Calculated properties

Calculations on a Cl substitutional on As (Cl_As) in ZB GaAs (charge +1, spin 1/2, about C3v symmetry, nucleus: As with 4 Ga at 2.45 Å, 6.16 Å from the atom with the most spin, mean of 3 alike) with DD-PBE0 on HSE06 geometries (remark: this charge is never the stable one) yield a CQ(⁷⁵As) of 2.58 MHz and a Voronoi atomic spin population ρ of 0.021 electrons.